DFT (r2SCAN) gives HfTiNb2 (F-43m) a net moment of 0.4 μB/atom.
r2SCAN+rVV10 predicts that YAgTe2 (R-3m) has a calculated band gap of 1.2 eV.
DFT (r2SCAN) gives EuNi9Si2 (I41/amd) an energy of formation of -0.4 eV/atom.
r2SCAN+U predicts that NiTi3V2(PO4)6 (R3) has a volume of 12 Å³/atom.
DFT (r2SCAN) gives Cu3Au4In (I4/mmm) (remark: metallic, and in good metals electrons carry most of the heat) a bulk over shear modulus of 6.58, a longitudinal sound speed of 3.43 km/s, a transverse sound speed of 1.22 km/s, a mean sound speed of 1.39 km/s, a Debye temperature of 165 K and a minimum lattice thermal conductivity of 0.52 W/(m K).
r2SCAN+rVV10 gives Ba2InBi2 (Cmc21) an electrons per atom (filled shells, Ba 5p) of 6.0, a band centre from the Fermi level (filled shells, Ba 5p) of -14.49 eV, an electrons per atom (filled shells, In 5s) of 1.4, a band centre from the Fermi level (filled shells, In 5s) of -5.40 eV, an electrons per atom (filled shells, In 5p) of 2.0 and an electrons per atom (filled shells, Bi 6s) of 1.8.
DFT (r2SCAN) predicts that LaSc2Au4Zn (R-3m) has a states at the Fermi level per eV per atom of its element (La 5d) of 0.82, a states at the Fermi level per eV per atom of its element (La 4f) of 0.11, a states at the Fermi level per eV per atom of its element (Sc 3d) of 1.00, a states at the Fermi level per eV per atom of its element (Au 5d) of 0.061 and a states at the Fermi level per eV per atom of its element (Zn 3d) of 0.007.
r2SCAN+rVV10 gives Cs2LiBiBr6 (Fm-3m) a highest NQR line (Br) of 85.2 MHz.
DFT (r2SCAN) gives Y2Co2GeC (Immm) an electrons per atom (filled shells, Ge 4p) of 3.2, a band centre from the Fermi level (filled shells, Ge 4p) of -3.46 eV, an electrons per atom (filled shells, C 2p) of 3.4 and a band centre from the Fermi level (filled shells, C 2p) of -3.96 eV.
DFT (r2SCAN) gives AlCmO3 (R-3c) an energy above hull of 0.0 meV/atom, a cohesive energy of 6.65 eV/atom, a density of 10.12 g/cm³, a net moment of 0.00 μB per formula unit and a formation energy with spin-orbit coupling of -3.455 eV/atom.
DFT (r2SCAN) predicts that YPt4Ga2 (P42/mnm) has a resistivity times mean free path along worst axis of 28.0 ×10⁻¹⁶ Ω m².
DFT (r2SCAN) gives Sr2Y2Si2O (I4/mmm) a sunlight absorbed by an opaque piece of 60 %, a daylight through a 10 nm film of 38 %, a width of hyperbolic range of 0.00 eV and a mean interband ε2 from 800 to 2500 nm of 11.
DFT (r2SCAN) predicts that MnAg2Au6 (C2/m) has an elastic constant (C44) of 47.1 GPa, an elastic constant (C55) of 27.2 GPa, an elastic constant (C66) of 44.3 GPa, an elastic constant (C15) of 8.5 GPa, an elastic constant (C25) of -1.0 GPa and an elastic constant (C35) of -6.7 GPa.
r2SCAN+rVV10 predicts that Au2Se3 (C2/c) has an electrons per atom (filled shells, Au 5d) of 9.3, a band centre from the valence band top (filled shells, Au 5d) of -4.69 eV, an electrons per atom (filled shells, Se 4p) of 4.4 and a band centre from the valence band top (filled shells, Se 4p) of -3.13 eV.
DFT (r2SCAN) gives Au3InBi (P21/m) a resistivity times mean free path along worst axis of 15.6 ×10⁻¹⁶ Ω m².
DFT (r2SCAN) gives Sr2PN3 (Cmcm) a mean electron mass of 0.73 m_e.
r2SCAN+rVV10 gives YIn2GaBr6 (R3) a hole mass (in the ab plane) of 0.70 m_e and a hole mass (along c) of 4.2 m_e.
DFT (r2SCAN) gives ZrTiC (C2/m) (remark: metallic, and in good metals electrons carry most of the heat) an electronic thermal conductivity by Wiedemann Franz at 300 K of 20 W/(m K), a bulk over shear modulus of 1.90, a longitudinal sound speed of 6.29 km/s, a transverse sound speed of 3.50 km/s, a mean sound speed of 3.89 km/s, a Debye temperature of 468 K and a minimum lattice thermal conductivity of 1.2 W/(m K).
DFT (r2SCAN) gives Y3Mg2Pt3In (Amm2) a mean Bader charge (Y) of 1.70 e, a mean Bader charge (Mg) of 1.47 e, a mean Bader charge (Pt) of -2.64 e and a mean Bader charge (In) of -0.13 e.
r2SCAN+rVV10 predicts that CaLa3Se4 (Pm-3m) has a wavelength (dip in reflectance) of 430 nm and a reflectance (dip in reflectance) of 8 %.
r2SCAN+rVV10 gives Na3UGe2Te6 (C2/m) a volume of 30 Å³/atom.
DFT (r2SCAN) predicts that PdPt6Sn (P4/mmm) has a volume of 16 Å³/atom.
DFT (r2SCAN) predicts that Ca3Ni6PtB2 (R-3m) has a states at the Fermi level of 0.18 per eV per atom.
DFT (r2SCAN) gives BaMg2Ga4 (Immm) an energy of formation of -0.3 eV/atom.